Calculations on Ni5CuB4 [C2/m] with DFT (PBE) yield a formation enthalpy of -0.23 eV atom⁻¹.
Calculations on TiFe₄B₈ [Imm2] with r2SCAN meta-GGA yield a formation enthalpy of -0.31 eV atom⁻¹.
With HSE06 hybrid DFT, we obtain for BaSrMgWO6 [F-43m] a formation enthalpy of -2.79 eV atom⁻¹.
Calculations on Hf₆FeTe₂ [P-62m] with r2SCAN meta-GGA yield a formation enthalpy of -0.40 eV atom⁻¹.
Calculations on Ti2TaOs2Ir [P-3m1] with DFT (PBE) yield a formation enthalpy of -0.55 eV atom⁻¹.
Calculations on caesium hexafluorogermanate (Cs₂GeF₆) [Fm-3m] with r2SCAN+rVV10 yield a formation enthalpy of -3.06 eV atom⁻¹.
With r2SCAN meta-GGA, we obtain for La2SeS2 [Pnma] a formation enthalpy of -2.47 eV atom⁻¹.
With DFT (PBE), we obtain for lead diiodide (PbI₂) [P4/mmm] a formation enthalpy of -0.53 eV atom⁻¹. When PbI2 (trigonal, P-3m1) is measured, the formation enthalpy is -175.5 kJ/mol (298 K).
With r2SCAN+rVV10, we obtain for CsNdS₂ [P6₃/mmc] a formation enthalpy of -2.14 eV atom⁻¹.
Calculations on KAgTe [I4₁/amd] with DFT (PBE) yield a formation enthalpy of -0.58 eV atom⁻¹.
With r2SCAN meta-GGA, we obtain for barium titanium selenide (BaTiSe₃) [Cmc2₁] a formation enthalpy of -1.76 eV atom⁻¹.
Calculations on BeIF [C222₁] with HSE06+D3 yield a formation enthalpy of -1.94 eV atom⁻¹.